Q: What does PBEsol give for Zr3TaPt2Ge4 in Cm?
A: The transverse speed of sound in a polycrystal is 2.208 km/s and the elastic Debye temperature is 286.2 K.

Q: What does PBEsol give for Sr2MgSb2 in Cmc21?
A: The transverse speed of sound in a polycrystal is 2.101 km/s and the elastic Debye temperature is 216.5 K.

Task: estimate the SevenNet-0 (machine-learned potential) result for SrCa5SSe3Te2 in Cm.
Answer: transverse speed of sound in a polycrystal 2.387 km/s and elastic Debye temperature 257.4 K

Task: estimate the PET-OMat-S (machine-learned potential) result for La8Bi2Sb3AsTe2 in P-1.
Answer: transverse speed of sound in a polycrystal 2.023 km/s and elastic Debye temperature 205.8 K

Task: estimate the MACE-MPA-0 (machine-learned potential) result for Mg4Co3RhSi2 in Amm2.
Answer: transverse speed of sound in a polycrystal 2.687 km/s and elastic Debye temperature 366.4 K

Q: What does PET-OMat-S (machine-learned potential) give for LaYCoIn in Cmc21?
A: The transverse speed of sound in a polycrystal is 1.873 km/s and the elastic Debye temperature is 211.3 K.

Q: What does PET-MAD-S 1.6 (machine-learned potential) give for Sr5N2SeS in Cm?
A: The transverse speed of sound in a polycrystal is 2.533 km/s and the elastic Debye temperature is 283.9 K.

Q: What does r2SCAN give for CoNiAuAgSn4 in Cm?
A: The transverse speed of sound in a polycrystal is 2.055 km/s and the elastic Debye temperature is 254.7 K.

Task: estimate the r2SCAN result for MnIr4 in I4/m (remark: not the ground state).
Answer: transverse speed of sound in a polycrystal 3.063 km/s and elastic Debye temperature 419.2 K

Task: estimate the r2SCAN result for BaSrMg2In6 in C222.
Answer: transverse speed of sound in a polycrystal 2.276 km/s and elastic Debye temperature 244.7 K

Task: estimate the PBEsol result for CrPd3Cu3 in P63/m (remark: not the ground state).
Answer: transverse speed of sound in a polycrystal 2.329 km/s and elastic Debye temperature 330.6 K

Q: What does PET-OMat-S (machine-learned potential) give for CeNiAlSi3 in Cmcm (remark: doubtful: it relaxed to a cell whose proportions differ from the given one's by over 8%)?
A: The transverse speed of sound in a polycrystal is 2.827 km/s and the elastic Debye temperature is 371.4 K.